Computed values

Task: estimate the PBEsol result for the band of the bend of CH bonded to two C and Hf (mixed with the C-C stretch of CH bonded to two C and Hf; the highest in wavenumber of 6 such; 4 modes per cell) at the reacting site before the step O-Hf(C5H5)2Cl* + H2O → O-Hf(C5H5)2(OH)* + HCl (earlier: HfCp2Cl2 binds at O-H and loses Cl as HCl) on α-cristobalite SiO2(101) with 4.9 single silanols per nm² (1.6 nm² cell) (remark: such values missed their lab check in r2SCAN+rVV10).
Answer: harmonic wavenumber (intensity-weighted mean) 1429 cm-1